Within RPBE-D3//r²SCAN+rVV10, AlMe2Cl adsorbed on graphite(0001) (coverage 0.77 per nm², intact) (remark: not checked against measurements) is found to have an adsorption energy (against half a free [AlMe2Cl]2 molecule) of 0.07 eV.

A freestanding NW (wire axis ∥ [111], D = 1.24 nm) of Nb in Im-3m, #229 (19 atoms per unit cell) was studied in r²SCAN (remark: this method missed its lab check on elements' work functions; magnetic here, unlike the bulk, perhaps spuriously), where its work function equals 4.10 eV.

SiFCH3(ads) on the mixed Ni–Si termination of NiSi(010) (unit cell edges b < a < c) was studied in rev-vdW-DF2, where its net Bader charge on the adsorbate equals 0.08 e, its work function change on adsorption (one adsorbate per 1.16 nm²) equals -0.12 eV and its highest harmonic wavenumber of the adsorbate equals 3018 cm-1.

Within r²SCAN+rVV10, monoclinic ZrO2, space group P21/c, with Ti substituted on 6.25% of the cation sublattice (polar-phase (111) in-plane lattice, ε∥ = +3%, this phase in its lowest-energy epitaxial orientation, single quasirandom Zr30Ti2O64 supercell) is found to have a mean Bader charge of Ti of 2.35 e, a mean Bader charge of Zr of 2.68 e and a mean Bader charge of O of -1.33 e.

Within r²SCAN+rVV10, SiH4(ads) on bare β-phase Si3N4(10-10) (coverage 0.76 × 10¹⁴ cm⁻², molecular state) (remark: not checked against measurements; at best metastable, as a reacted form is lower in r2SCAN+rVV10) is found to have an adsorption energy (negative if bound) of -0.64 eV.

Within r²SCAN+rVV10//rev-vdW-DF2, the reaction SiH2CH3* → CH3* + SiH2* on Si-terminated TiSi(210) (axes b < c < a) (remark: not checked against measurements) is found to have a reaction energy (each species adsorbed separately) of 0.67 eV.

Within HSE06, V_Si-mediated Bi_Si diffusion in 4H-SiC (path: the lowest for long-range travel within one plane, charge -2) (remark: a rival form or path lies close; the supercell may bias an open shell's anisotropy; not checked against measurements) is found to have a slope of the migration barrier with tensile biaxial strain in the (001) plane of 69 meV/%, a slope of the migration barrier with tensile strain under uniaxial stress along [100] (minimum over orientations) of -58 meV/% and a slope of the migration barrier with tensile strain under uniaxial stress along [100] (maximum over orientations) of 196 meV/%.

An F atom (bonded to In of the surface) of reacted XeF2 (split into Xe (with no bond to the surface), F (on P) and F (on In)) on bare, unpassivated (110) InP (0.68 nm⁻² coverage) was studied in r²SCAN+rVV10 (remark: other products may be lower), where its bond length F-In (to the surface) equals 1.98 Å and its height above the adsorbate-free surface's top heavy atom equals 1.3 Å.

Within rev-vdW-DF2, the reaction CH2N* → CH2* + N* on Mo(111) (remark: this method missed its lab check) is found to have an activation barrier from the adsorbed reactant of 0.74 eV.

Within harmonic transition-state theory on RPBE//rev-vdW-DF2, the reaction HN(CH3)2* → N(CH3)2* + H* on N/Ti-terminated TiN(100) is found to have a log10 of the forward rate constant in s⁻¹ (200 °C) of 2.4, a log10 of the forward rate constant in s⁻¹ (300 °C) of 4.2, a log10 of the forward rate constant in s⁻¹ (400 °C) of 5.5, a log10 of the backward rate constant in s⁻¹ (300 °C, per site at unit coverages) of 6.8 and a log10 of the reaction probability per collision from the gas (300 °C) of -11.7.

Within HSE06 ΔSCF on r²SCAN geometries, a nitrogen-for-sulfur substitution (NS) in molybdenite (MoS2) in P6_3/mmc, #194 (2H polytype, at the measured lattice, charge -1, atom: S with 3 Mo at 2.41 Å and 1 N at 2.74 Å, 2.7 Å from the defect) (remark: such values missed their lab check, which had only other elements) is found to have a core-level S 2p binding-energy shift (relative to the perfect crystal) of -0.60 eV.

Within one-shot HSE06 on r²SCAN+rVV10 orbitals and geometries, a free-standing rock-salt (Fm-3m) ZnO(110) slab with 12 cation layers (unpassivated) (remark: not checked against measurements; the k-mesh can miss a band edge) is found to have an ionisation energy (mean of both faces) of 6.29 eV, an electron affinity (mean of both faces) of 4.45 eV and a theoretical band gap (counting any surface states) of 1.84 eV.

Within HSE06-D3(BJ)//r²SCAN+rVV10, the reaction SiH3CH3(g) → SiH3* + CH3* (dissociative adsorption) at two top atoms that surface each other across a trough (bare Si and bare Si) on otherwise H-terminated Si(110) (surface supercell of 1.25 nm²) (remark: not checked against measurements) is found to have an adsorption energy before reaction (negative if bound) of -0.35 eV and a reaction energy (from the separated reactants to the product) of -2.39 eV.

Within PBE0-D3(BJ)//ωB97X-D3(BJ), the gas-phase ion-pair formation e⁻ + CBr3 → CBr2⁺ + Br⁻ + e⁻ (remark: not checked against measurements) is found to have a thermochemical threshold energy at 0 K of 7.89 eV.

gaseous CCl⁻ (triplet, anion of: chloromethylidyne radical) was studied in ωB97X-D3(BJ), where its Hirshfeld charge on the C atom equals -0.63 e, its Hirshfeld charge on the Cl atom equals -0.37 e, its Hirshfeld spin population on the C atom equals 1.76 and its Hirshfeld spin population on the Cl atom equals 0.24.

Within r²SCAN+rVV10 on rescaled rev-vdW-DF2 geometries, the carbon atom adsorbed on the (110) surface of tantalum (most favorable site, 1.6 C atoms nm⁻²) (remark: the same calculation in rev-vdW-DF2 missed its lab check on pure metals) is found to have an adsorption energy (C taken from gaseous CH4 minus 2 H2, negative if exothermic) of -0.04 eV.

Y-substituted CaTiO3 perovskite (2 Y replacing Ti, 1 O vacancy, 8-f.u. cell) (most stable configuration found, fully relaxed, P1 symmetry, pseudocubic a ≤ b ≤ c) was studied in LDA (remark: not checked against measurements), where its lattice constant a equals 3.814 Å, its lattice constant b equals 3.816 Å, its lattice constant c equals 3.966 Å, its volume per formula unit equals 57.72 Å³, its mean bond angle at the anions that join octahedra equals 146.9 degrees and its largest deviation of a cell angle from 90° equals 0.5 degrees.

Within GGA-PBEsol, Zr-doped anatase TiO2 (1 Zr replacing Ti per 16 f.u.) (space group P-4m2, zero stress) (remark: not checked against measurements) is found to have a lowest zone-center optical phonon (48-atom cell, no LO-TO splitting) of 62 cm-1 and a highest zone-center optical phonon (48-atom cell, no LO-TO splitting) of 837 cm-1.

Within a collision-limit estimate on ωB97M(2)//PBE0-D3(BJ), the gas-phase reaction AgCl(OH2) → AgCl + H2O (remark: not checked against measurements) is found to have a log10 of an upper bound on the high-pressure rate constant in s⁻¹ (200 °C) of 7.9, a log10 of an upper bound on the high-pressure rate constant in s⁻¹ (300 °C) of 9.4 and a log10 of an upper bound on the high-pressure rate constant in s⁻¹ (400 °C) of 10.4.

Within r²SCAN-D4/SMD//B3LYP-D4, the wet-etch step in which HBr in water breaks the Ta-O bond of the Ta2O5 cluster model TaO(OH)2-OTaO(OH)2 (explicit solvation by 3 extra waters, 1 molar etchant in preassociated form, bond from metal to entering group formed first) (remark: this method missed its lab check; the metal has fewer neighbors than in many solids, so may react far more easily than its film; the metal may hold too few waters; ωB97M-V's barriers on metals are below measured ones; forms with a further bridge, which can be much lower, were left out) is found to have a Gibbs energy barrier at 25 °C (largest rise from the reactants or any minimum reached first, even off the path) of 60.5 kJ/mol and a log10 of the Eyring rate per bond in s⁻¹ (25 °C, 1 mol/L of preassociated etchant) of 2.2.

gaseous Hhfac (name: hexafluoroacetylacetone (enol)) was studied in ωB97X-D3(BJ), where its zero-point energy equals 2.140 eV.

Li2In in Cmcm, #63 (r2SCAN cell and atomic positions, with b > a > c) was studied in r²SCAN, where its ballistic conductance per area (across the (111) plane) equals 0.495 ×10¹⁵ S/m².

Within r²SCAN, P21/c HfO2 co-doped with 12.5% Sc on the cation sublattice and 6.25% F on the anion sublattice (fully relaxed, single Hf28Sc4O60F4 SQS) (remark: not checked against measurements) is found to have a theoretical band gap (counting any defect levels) of 4.67 eV.

Within optB88-vdW on rev-vdW-DF2 geometries, an ordered monolayer of the carboxylic acid C5H10O2 (R-COOH → RCOO* + ½ H2, R = butyl) on clean Co(0001) single-crystal surface (remark: this kind of calculation missed its lab check) is found to have a packing density with the lowest energy per molecule (out of 3.81, 4.76 and 5.44) of 4.76 molecules/nm².